DFT results

Calculations on B4PAs2Sb (R3m) with PET-MAD-S 1.6 (machine-learned potential) yield an elastic constant C44 of 100.5 GPa, a Poisson's ratio (Hill average) of 0.168, a Vickers hardness (empirical estimate) of 16.99 GPa, a longitudinal speed of sound in a polycrystal of 7.485 km/s, a transverse speed of sound in a polycrystal of 4.726 km/s and an elastic Debye temperature of 638.6 K.
Calculations on RbMnVCl6 (P312, no. 149) with r2SCAN+rVV10 yield a net magnetic moment of 0.8 μB/atom.
Calculations on a substitutional Pb impurity at the Cu site in Cu3AsS4 (P-43m, no. 215) (site fraction 1/12) with DFT (r2SCAN) yield a substitution energy of 1.1 eV.
With rVV10+U+SOC, we obtain for the (11-20) surface of EuAl2Ge2 (P-3m1) (8.4 Å film) a work function of 3.7 eV.
With HSE03, we obtain for the (111) surface of Cu3Si (Pm-3m) (4.2 Å film) (remark: doubtful) a work function of 4.6 eV.
With hybrid DFT (HSE06), we obtain for the (001) surface of Rb2CaBr4 (C2/m) (8.1 Å film) a computed smallest direct gap of 5.030 eV.
With hybrid DFT (HSE06), we obtain for a substitutional Ag impurity at the Cd site in chalcopyrite CdSnAs2 (site fraction 1/8) (remark: doubtful) a net spin moment of the cell of 0.250 μB and a largest spin moment on one atom of 0.028 μB.
Calculations on the (11-20) surface of Pt2AuCu (P6_3/mmc, no. 194) (slab thickness = 6.9 Å) with DFT (r2SCAN) yield a surface energy of 1.7 J/m2.
Calculations on a substitutional Hg impurity at the Ga site (site 1 of 3) in InGa3Al2N6 (P3m1, no. 156) (site fraction 1/12) with SevenNet-l3i5+D3(BJ) (machine-learned potential) yield a substitution energy of 4.3 eV.
With DFT (r2SCAN), we obtain for Rh4Co6NiRu (P-1, no. 2) (remark: doubtful) an elastic Debye temperature of 439.7 K.
Experiment gives bulk GeO2 (rutile, P42/mnm) a band gap of 4.68 eV. With SCAN+rVV10, we obtain for the (101) surface of cristobalite-type GeO2 (P4_12_12, no. 92) (slab thickness = 8.2 Å) a computed smallest direct gap of 3.965 eV.
Calculations on the (110) surface of SnSeTe (C2/m, no. 12) (slab thickness = 11.4 Å) with DFT-PBEsol yield a mean distance to the nearest neighbour of 2.729 Å, a distance between the film's outermost nuclei of 10.27 Å and a shortest distance between two atoms of 2.592 Å.